Simulation summary

At the DFT (r2SCAN) level, SrSiP in R3, #146 (keeping the SrSiAs lattice) (remark: doubtful: the average over energy may be far from the value at the Fermi level itself, and can even change the other way) shows a density of states within about 0.4 eV of the Fermi level of 0.365 states/eV per atom.
At the DFT (r2SCAN) level, Au2HgSn in P-6m2 (at 0.5 GPa) shows a density of states within about 0.4 eV of the Fermi level of 0.331 states/eV per atom.
According to r²SCAN+rVV10, Ti3ReS7Te in P3m1 has a density of states within about 0.4 eV of the Fermi level of 0.553 states/eV per atom, a spin polarisation near the Fermi level of 22.27 % and a largest spin moment on one atom of 0.649 μB.
At the r²SCAN+rVV10 level, SnGeBi4Te8 in C2/m (-2.25% biaxial strain in the (001) plane, other dimensions held) shows a density of states within about 0.4 eV of the Fermi level of 0.417 states/eV per atom.
According to PW91, InAgO in Cmme, #67 has a density of states within about 0.4 eV of the Fermi level of 0.137 states/eV per atom.
According to DFT-PBEsol, SnGe3Si2As8 in Pm has a density of states within about 0.4 eV of the Fermi level of 0.237 states/eV per atom.
According to DFT (r2SCAN), HfV₂H₄ in I4₁/a, #88 (-0.5% biaxial strain parallel to (001)) has a density of states within about 0.4 eV of the Fermi level of 0.429 states/eV per atom, an energy relative to the unstrained cell of 0.371 meV/atom and a mean in-plane stress, positive in tension of -1.268 GPa.
According to DFT-PBEsol, ordered CrSe₀.₅Te₀.₅ in Amm2, #38 (-2.25% biaxial strain parallel to (100)) has a density of states within about 0.4 eV of the Fermi level of 0.699 states/eV per atom, a largest spin moment on one atom of 3.082 μB, an energy relative to the unstrained cell of 4.460 meV/atom and a mean in-plane stress, positive in tension of -1.580 GPa.